Calculated properties

When the homogeneous gas reaction HfF4 + SiH3 → HfF3 + SiH3F (abstraction route) is calculated with CCSD(T)//ωB97X-D3(BJ) (remark: the same calculation in ωB97M-V missed its lab check on transition metals' reaction enthalpies; strong spin-orbit coupling is left out), the ΔH_rxn at 298 K is 37.4 kJ mol⁻¹.
When the silylation channel of the gas-phase TaF5 + SiHCl3 reaction leading to Ta(SiCl3)F4 + HF is calculated with PBE0-D3(BJ)//ωB97X-D3(BJ) (remark: not checked against measurements), the ΔH_rxn at 298 K is 164.9 kJ mol⁻¹.
We ran PW6B95-D3(BJ)//ωB97X-D3(BJ) on the gas-phase reaction MoOCl4 + SiH(OSiH3)3 → MoH(O)Cl3 + SiCl(OSiH3)3 (second reactant: a molecular model of a hydride; surface modeled: silica) (remark: not checked against measurements) and found that its ΔH_rxn at 298 K is -46.1 kJ mol⁻¹.
When the gas-phase reaction Cd(OEt)2 → CdH(OEt) + MeCHO is calculated with PBE0-D3(BJ) (remark: not checked against measurements), the enthalpy of reaction at 298 K is 53.2 kJ mol⁻¹ and the entropy of reaction at 298 K and 1 bar is 177 J/(mol K).
When the gas-phase reaction RhF6 → RhF5 + F is calculated with r2SCAN+rVV10//PBE0-D3(BJ) (remark: not checked against measurements), the enthalpy of reaction at 298 K is 275.7 kJ mol⁻¹.
We ran PBE0-D3(BJ)//ωB97X-D3(BJ) on the gas-phase ligand exchange InCp + Al(CH3)3 → In(CH3) + Al(CH3)2Cp (remark: not checked against measurements) and found that its ΔH_rxn at 298 K is 99.2 kJ mol⁻¹.
We ran PBE0-D3(BJ) on the gas-phase reaction La(OiPr)3 + H2O → La(OH)(OiPr)2 + iPrOH (remark: not checked against measurements) and found that its enthalpy of reaction at 298 K is 10.8 kJ mol⁻¹ and its entropy of reaction at 298 K and 1 bar is 34 J/(mol K).
When the gas-phase protolysis Rh(CH2CHCH2)3 + CH3OH → Rh(CH2CHCH2)2(CH3O) + CH3CHCH2 is calculated with ωB97M-V//ωB97X-D3(BJ) (remark: this method missed its lab check on transition metals' reaction enthalpies), the ΔH_rxn at 298 K is 63.7 kJ mol⁻¹, the reaction Gibbs energy ΔrG at 100 °C and 1 bar is 53.3 kJ mol⁻¹, the reaction Gibbs energy ΔrG at 200 °C and 1 bar is 50.9 kJ mol⁻¹, the reaction Gibbs energy ΔrG at 300 °C and 1 bar is 48.6 kJ mol⁻¹ and the reaction Gibbs energy ΔrG at 400 °C and 1 bar is 46.5 kJ mol⁻¹.
We ran r2SCAN-D4//PBE0-D3(BJ) on the gas-phase reaction WMe6 + H2O → WMe5(OH) + CH4 (remark: not checked against measurements) and found that its enthalpy of reaction at 298 K is -144.3 kJ mol⁻¹.
When the gas-phase reaction AsH2(NiPr2) → AsH2(NHiPr) + propene is calculated with CCSD(T)//PBE0-D3(BJ) (remark: not checked against measurements), the enthalpy of reaction at 298 K is 60.6 kJ mol⁻¹.
We ran PBE0-D3(BJ) on the gas-phase reaction InI3 + H2O → InI2(OH) + HI (remark: not checked against measurements) and found that its enthalpy of reaction at 298 K is 118.3 kJ mol⁻¹ and its entropy of reaction at 298 K and 1 bar is 16 J/(mol K).
When the gas-phase reaction Lu(OEt)3 → Lu(OH)(OEt)2 + C2H4 is calculated with ωB97M-V//PBE0-D3(BJ) (remark: not checked against measurements), the enthalpy of reaction at 298 K is 56.2 kJ mol⁻¹, the Gibbs free energy change of the reaction at 298 K and 1 bar is 9 kJ mol⁻¹, the Gibbs free energy change of the reaction at 500 K and 1 bar is -25 kJ mol⁻¹ and the Gibbs free energy change of the reaction at 700 K and 1 bar is -61 kJ mol⁻¹.
We ran PW6B95-D3(BJ)//ωB97X-D3(BJ) on the reaction of BCl3 with HCOOH to form BCl2OCHO and HCl in the gas phase and found that its ΔH_rxn at 298 K is -13.8 kJ mol⁻¹.
When the reaction of SiH4 with HI to form SiH3I and H2 in the gas phase is calculated with ωB97M-V//ωB97X-D3(BJ), the ΔH_rxn at 298 K is -60.9 kJ mol⁻¹, the reaction Gibbs energy ΔrG at 100 °C and 1 bar is -57.2 kJ mol⁻¹, the reaction Gibbs energy ΔrG at 200 °C and 1 bar is -56.6 kJ mol⁻¹, the reaction Gibbs energy ΔrG at 300 °C and 1 bar is -56.3 kJ mol⁻¹ and the reaction Gibbs energy ΔrG at 400 °C and 1 bar is -56.0 kJ mol⁻¹.
We ran CCSD(T)//PBE0-D3(BJ) on the gas-phase reaction Ca(OEt)2 → Ca(OH)(OEt) + C2H4 (remark: not checked against measurements) and found that its enthalpy of reaction at 298 K is 52.3 kJ mol⁻¹.
We ran r2SCAN-D4//ωB97X-D3(BJ) on the gas-phase reaction Ru(C2H5)Cp(CO)2 + cyclo[OSiH2OSiH2] → Ru(OSiH2OSiH2CH2CH3)Cp(CO)2 (second reactant: a molecular model of a siloxane ring of two Si; surface modeled: silica) (remark: not checked against measurements) and found that its ΔH_rxn at 298 K is -28.2 kJ mol⁻¹.